Formula & Space group & System & Theory & Remark & Result \\
\hline
Cu diffusion along the Σ19 (331)[1-10] symmetric tilt grain boundary in fcc Al & - & - & PBEsol & the same calculation in r2SCAN missed its lab check & Cu_Al–V_Al pair migration barrier along [1$\bar{1}$0] 0.56 eV; Cu_Al–V_Al pair migration barrier along [11$\bar{6}$] 0.90 eV; E$_m$ of the Cu interstitial/interstitialcy along [1$\bar{1}$0] 0.18 eV; E$_m$ of the Cu interstitial/interstitialcy along [11$\bar{6}$] 1.24 eV \\
tetragonal SrTiO$_3$(001) in a reconstructed, hydroxylated SrO-terminated form with OH shared between two Sr and lattice OH, after adsorption of 3.3 HF nm⁻² & - & removal of one surface atom as SrF2(g), 1.21 nm² cell & r2SCAN+rVV10 & not checked against measurements; an upper bound & E$_{removal}$ (easiest site found, any ligands from the surface) 4.72 eV \\
ZnI/Cu(111) & - & - & rev-vdW-DF2 & an adsorbate has partly split; some starts fell apart, so it may be short-lived & shortest I–Cu bond length between adsorbate and surface 2.70 Å; intra-adsorbate Zn–I bond length 3.11 Å \\
fluorinated monoclinic HfO2(-111), with 18.3 F per nm² & - & ligand transfer F* + CCl4 → Cl* + CFCl3, which hands Cl to a top Hf atom (originally bonded to 5 F and 3 O), 1.31 nm² cell & HSE06-D3(BJ)//r2SCAN+rVV10 & r2SCAN+rVV10 missed its lab check on barriers; a lower path may exist; the starting site has a lower form; the surface is metastable, as it has a lower form & activation energy from the adsorbed state 1.16 eV; transition-state energy relative to the separated reactants 0.65 eV; reverse activation barrier relative to the adsorbed products 0.28 eV \\
splitting of surface-bound AlH$_2$(acac) into AlH$_2$ and acac adsorbates on the RuAl(110) surface terminated by aluminum and ruthenium & - & acac: acetylacetonate & optB88-vdW//rev-vdW-DF2 & this method puts whole depositions too far uphill & reaction energy E$_{rxn}$, non-interacting separate adsorbates 1.19 eV \\
single Ti atom inserted into an amorphous SiCN:H network with 39 at.% H & - & charge +1, mean over cells' lowest sites & r2SCAN & the glass is a bond-switching model & atoms-in-molecules (AIM) charge on Ti 1.75 e; total magnetisation 1 μB \\
amorphous oxide with a metal composition of In:Ga:Zn = 1:4:1 & - & O atom (bonded to 2 Ga and 1 Zn; 2.73 Å from the defect) at an O vacancy holding two H (charge 0; as two H on metals; the missing O was bonded to 3 Ga; nearest metals Ga at 2.1 Å, Ga at 2.3 Å, Ga at 2.9 Å, Zn at 3.0 Å and Ga at 3.2 Å) & LAK on r2SCAN geometries & such values missed their lab check; a learned potential made the glass; includes a lasting rearrangement of the glass & ¹⁷O QCC (C_Q) 3.79 MHz \\
in-layer Nb interstitial defect in free-standing ML 2H-MoS$_2$ & - & - & r2SCAN+rVV10+SOC & the same atoms are lower as another defect; such values missed their lab check & acceptor ionization energy (−/0) 1.14 eV; trap depth E$_c$ − E$_t$ (−/0) 0.59 eV; charge-state transition energy E(0/-1) on the absolute vacuum scale -4.98 eV \\
dissociation of adsorbed MoOF$_4$ into adsorbed MoOF$_3$ and F on CO-precovered Mo(110) (10.7 CO per nm²) & - & 1.12 nm² cell & harmonic transition-state theory on RPBE//rev-vdW-DF2 & a ligand has nearly left the adsorbed molecule; may be too fast, as any rise to the separated fragments isn't counted; the reactant is unbound in this method, so this means little & log10(k$_f$/s⁻¹) at 200 °C 8.6; log10(k$_f$/s⁻¹) at 300 °C 9.3; log10(k$_f$/s⁻¹) at 400 °C 9.8 \\
SiC & P6$_3$mc, No. 186 & PKA on the C sublattice, 4H polytype, on one of the polytype's inequivalent sites, bonded to 4 Si, 192-atom cell at 0 K, kicked about 3° off [000-1], 3° from pointing at a bonded neighbour, on a line that passes 0.1 Å from the Si atom 1.9 Å ahead, one trajectory after a recoil of 97.2 eV & PBEsol on r2SCAN geometries & not checked against measurements & max. PE over trajectory frames (perfect lattice taken as zero) 65.69 eV \\
amorphous ternary oxide containing gallium and zinc in a mole ratio of 1 to 5 & - & Zn atom (bonded to 3 O; to 4 O without the defect; 1.83 Å from the defect) at an O vacancy (charge 0; the missing O was bonded to 1 Ga and 3 Zn; nearest metals Zn at 1.4 Å, Zn at 1.8 Å, Zn at 1.9 Å, Ga at 3.0 Å and Zn at 3.4 Å) & r2SCAN & such values missed their lab check; a learned potential made the glass; includes a lasting rearrangement of the glass & ⁶⁷Zn quadrupolar coupling constant C_Q 22.8 MHz; EFG tensor asymmetry 0.82 \\
the aqueous cleavage of the Ge-Si bond of GeH2(SiH3)-SiH3 (a cluster model of SiGe) by HF & - & 2 further explicit waters, etchant at 1 mol/L, direct path with no adduct & ωB97M-V/SMD//B3LYP-D4 & this method missed its lab check; the change with temperature is unreliable; ωB97M-V's barriers for Ge and SiGe are far above those from measured etch rates & ΔG‡ at 80 °C (maximum rise in G from the reactants or any prior minimum) 199.5 kJ mol⁻¹; decadic logarithm of the Eyring–Polanyi rate per bond in s⁻¹ at 80 °C with etchant at 1 mol dm⁻³ -16.6 \\
a-InGaZnO$_4$ (low density, 4.75 g/cc) & - & In atom (neighbours O at 2.09, 2.13, 2.20 and 2.36 Å; H at 2.02 Å; nearest metal Ga at 3.01 Å; 1.76 Å from the defect) with the most spin in its sphere at an O vacancy holding one H (charge 0; as H on metal; the missing O was bonded to 3 In; nearest metals In at 1.8 Å, In at 2.0 Å, In at 2.2 Å, Zn at 3.1 Å and Zn at 3.3 Å) & HSE06 on r2SCAN geometries & not checked against measurements; a learned potential made the glass; it may ionize in a larger cell; this method's Ga and In couplings were 30 to 70% too small in two measured radicals; the isotropic part lacks core polarization; this form is never the stable one in HSE06 & Fermi contact term for ¹¹⁵In 2758 MHz; ¹¹⁵In A-tensor principal value (smallest by absolute value) 2692 MHz; middle eigenvalue of the In-115 hyperfine matrix (ordered by magnitude) 2694 MHz; largest-magnitude eigenvalue of the In-115 hyperfine matrix 2887 MHz \\
Co at the Ir(111)/TaN(0001) coincidence interface with N-terminated WC-type TaN & - & one solute atom per 1.02 nm², matched at 16:13 surface cells, rotated by 13.9°, TaN strained by 2.7% and 2.7% & PBEsol & the same calculation in r2SCAN missed its lab check; an idealized interface, with no sites tried inside the TaN; the fracture surfaces are metastable & solute-induced change in the work of separation per solute atom in the Rice-Wang model, solute on the Ir side after fracture (negative = embrittling) -0.96 eV \\
AlN & - & hafnium on the aluminum site complexed with carbon on the nitrogen site, charge -1, spin 1/2, about Cs symmetry, nucleus: Al with 4 N at 1.85 to 1.90 Å, 5.32 Å from the atom with the most spin, mean of 2 alike & DD-PBE0 on HSE06 geometries & - & integrated spin magnetization in the atom's Voronoi volume 0.007 electrons \\
GaN & P6$_3$mc, No. 186 & (10$\bar{1}$0) cleavage through a layer of interstitial H, wurtzite structure, 12.09 H per nm² or 2 per primitive cell of the plane, neutral cell, cut between atomic planes 1.84 Å apart, with Ga and N outermost on both sides, with H in the crystal before cleaving & r2SCAN & the guests' form in the crystal is probably only metastable & Bader charge on H (lower of 2 distinct values) 0.35 e; H QTAIM charge (higher of 2 unique values) 0.36 e; distance from hydrogen to the closest nitrogen atom (lesser of 2 distinct values) 1.015 Å; nearest-neighbor H–N distance (larger of 2 distinct values) 1.027 Å; elongation along the sheet normal 1.01 Å \\
W/o-Hf$_{0.5}$Zr$_{0.5}$O$_2$/W stack in short circuit ((001)-oriented Pca2_1 film, (110)-oriented metal) & - & 8 cation planes thick, ordered alloy, bcc W strained to fit the film, single domain, polarization counted from cubic fluorite, with Sn in place of all the outermost cations at its top interface, polarized toward the top interface, planes counted from the interface that the polarization points away from & r2SCAN+rVV10 & not checked against measurements; an interface reacted & plane-resolved DOS at E = E$_F$ in cation plane no. 1 0.10 per eV per cation; plane-resolved DOS at E = E$_F$ in cation plane no. 2 0.0053 per eV per cation; plane-resolved DOS at E = E$_F$ in cation plane no. 3 0.00026 per eV per cation; plane-resolved DOS at E = E$_F$ in cation plane no. 4 2.5e-05 per eV per cation; plane-resolved DOS at E = E$_F$ in cation plane no. 5 0.00013 per eV per cation; plane-resolved DOS at E = E$_F$ in cation plane no. 6 0.0019 per eV per cation \\
near-interfacial V_O in an amorphous La$_2$O$_3$/SiO$_2$ bilayer, both layers amorphous & - & 6.1 Å into the amorphous La2O3 from interface 1, at a site bonded to 4 La, Fermi level at the VBM of amorphous La2O3, against O2 molecules & HSE06 & one site in one model; includes a wider rearrangement of the stack; not checked against measurements & E^f (q = 0) 6.06 eV; E^f (q = -1) 10.01 eV \\
diamond cubic Si & Fd-3m & B on Si's site next to Te on Si's site, charge 0, spin 1/2, about Cs symmetry, nucleus: Si with 3 Si at 2.34 Å and 1 Te at 2.64 Å, 4.21 Å from the atom with the most spin & PBEsol on HSE06 geometries & the cell is far too small for this state; sensitive to the k-mesh & integrated spin magnetization in the atom's Voronoi volume 0.058 electrons \\
Ru & P6$_3$/mmc, No. 194 & sulfur interstitial, under 1 bar each of H2S and H2, if no compound forms & RPBE on rescaled r2SCAN geometries & not checked against measurements; the small cell strains the interstitial, raising its energy & log10 of the sulfur solubility (atoms per host atom) at 100 °C -58.8; log10 of the sulfur solubility (atoms per host atom) at 400 °C -34.0; log10 of the sulfur solubility (atoms per host atom) at 800 °C -22.4 \\
bilayer of α-In2Se3-type Ga2Te3 (fourfold side down) in AbBcA CaAbC stacking & - & sites lettered from the bottom, anions in capitals & rev-vdW-DF2 with spin-orbit coupling & not checked against measurements; rough, as the gap is nearly or fully closed; a layer's own planes slip at some shifts, so it may keep its form only by symmetry & VBM at Γ relative to the vacuum level above -5.160 eV; proportion of the valence-band-edge state localised in layer 1 from the bottom 2 %; proportion of the valence-band-edge state localised in layer 2 from the bottom 98 %; CB edge position (M point) vs. top vacuum level -5.271 eV; share of the CBM partial charge density in layer 1 from the bottom 72 %; share of the CBM partial charge density in layer 2 from the bottom 28 % \\
AlGa$_7$As$_8$ & F$\bar{4}$3m, No. 216 & chromium on the gallium site, an ordered alloy, on the 4a site with 4 As neighbours at a mean 2.46 Å & HSE06 & this method missed its lab check & most positive thermodynamically stable charge state 1 e; lowest stable charge state -1 e \\
amorphous In-Zn oxide (In:Zn = 5:1) & - & O atom (neighbours Zn at 1.97 Å (which has 4 O), In at 2.12 Å (6 O), In at 2.21 Å (6 O), In at 2.29 Å (3 O); 3.16 Å from the defect) at an O vacancy (charge 0; the missing O was bonded to 3 In; nearest metals In at 1.6 Å, In at 1.9 Å, In at 2.1 Å, In at 3.6 Å and In at 3.6 Å), 1 eV broadening, energy scale calibrated to ZnO's measured peak & r2SCAN with a full core hole & such values missed their lab check; a learned potential made the glass & O K-edge XANES onset energy at σ = 0.25 Mb 531.84 eV; spectral centroid E$_c$ of the oxygen K-edge absorption in the range 528 to 548 eV 537.91 eV; energy of the absorption maximum in the single-peaked O K-edge spectrum 534.8 eV \\
wurtzite ZnO(10$\bar{1}$0) with a hydroxylated surface: terminal OH 3.0 nm⁻², bridging OH 3.0 nm⁻², H$_2$O 3.0 nm⁻² & - & reaction O-H* + Sn(NMe2)4 → O-Sn(NMe2)3* + HNMe2 (first ligand exchange), 1.34 nm² cell & r2SCAN+rVV10 & - & new Sn-O bond length in the product 2.10 Å \\
MoSi$_2$ & I4/mmm, No. 139 & molybdenum self-interstitial & r2SCAN & this method missed its lab check on diffusion in compounds; its lowest form is Mo on Si's site plus Si interstitial; a lower path may exist; may not be converged with the cell's size & activation energy for diffusion in the basal plane (formation + migration), stoichiometric crystal at 300 °C 10.12 eV; defect formation energy plus migration barrier along the c axis, stoichiometric crystal at 300 °C 11.58 eV \\
the reaction Ti(CH3)2(Cp)* → Ti(CH3)2* + (Cp)* on N/Ti-terminated TiN(100) & - & - & optB88-vdW//rev-vdW-DF2 & the same calculation in rev-vdW-DF2 missed its lab check; the saddle has no imaginary mode on a rigid slab & forward activation barrier from the adsorbed reactant 1.61 eV \\
the transition state of the gas-phase ligand exchange ZnH(C2H5) + SiH4 → ZnH2 + SiH3CH2CH3 & - & singlet path & ωB97X-D3(BJ) & - & distance between the Si and C atoms of the bond being made 2.28 Å; Mayer bond index for the forming Si-C bond 0.51 \\
GaAs & - & osmium on the gallium site, in its lowest form at each charge & DD-r2SCAN & the spin is unsure & trace of the relaxation volume tensor for q = -1, E$_F$ at the VBM -0.9 Å3; trace of the relaxation volume tensor for q = -1, E$_F$ at the CBM -19.1 Å3; ∂E^f/∂ε$_{biax}$, (001) plane, tensile ε > 0, q = -1, E$_F$ = VBM 5 meV/%; dE_f/dε for uniaxial stress ∥ [110] (ε > 0 in tension, q = -1, E$_F$ = E$_{VBM}$, min. over orientations) -18 meV/%; max. dE_f/dε over orientations (uniaxial stress ∥ [110], tensile ε > 0, q = -1, E$_F$ = E$_{VBM}$) 22 meV/% \\
(101)-oriented alpha-cristobalite SiO$_2$ with 4.9 Q3 Si-OH surface sites per nm² & - & band of the torsion of OH bonded to Hf (mixed with the bend of OH bonded to Hf and Si; one mode per cell) at the reacting site after the step O-HfCl2(OH)* + H2O → O-HfCl(OH)2* + HCl (earlier: HfCl4 binds at O-H and loses Cl as HCl, then H2O replaces the grafted group's Cl with OH, releasing HCl), 1.6 nm² cell & r2SCAN+rVV10 & not checked against measurements; the product may have lower forms; less sure, as it couples to atoms that were held & infrared band strength per cell for out-of-plane polarisation 54 km/mol \\
corundum (Al$_2$O$_3$) & - & silicon on the aluminum site complexed with magnesium on the aluminum site, in its lowest form at each charge & DD-r2SCAN & the supercell may bias an open shell's anisotropy; not checked against measurements & ∂E^f/∂ε$_{biax}$, (001) plane, tensile ε > 0, q = +1, E$_F$ = VBM 0 meV/%; dE_f/dε for uniaxial stress ∥ [100] (ε > 0 in tension, q = +1, E$_F$ = E$_{VBM}$, min. over orientations) -7 meV/%; max. dE_f/dε over orientations (uniaxial stress ∥ [100], tensile ε > 0, q = +1, E$_F$ = E$_{VBM}$) 14 meV/% \\
PbZrO3 & Pbam & Ru on Zr's site & G0W0 from r2SCAN + r2SCAN relaxation energies & less sure for a partly filled d or f shell; the carriers may be the host's own; a charge may not be stable; the host's gap is unsure; a doubtful quasiparticle; not converged with the cell's size; not checked against measurements & trap level E$_t$ − E$_v$ (3+/4+) 0.49 eV \\
B3-type AlN with cation-site occupancies of 12.5% In and 12.5% Y & - & stress-free, one quasi-random Al36In6Y6N48 cell & HSE06 on r2SCAN+rVV10 geometries & this method missed its lab check & calculated bandgap energy (counting any defect levels) 3.8 eV \\